{"compound": "asymmetric Σ23 high-angle grain boundary of bcc Mo, (5 1̄4 3)/(5̄ 1̄3 6), 40.5°, hosting an O interstitial", "system": "site no. 82 of 86 in order of increasing energy from a machine-learning potential, 0.66 solutes per nm²", "method": "RPBE", "remark": "not checked against measurements", "segregation energy relative to the most stable bulk Mo site (negative = bound) [eV]": -0.33}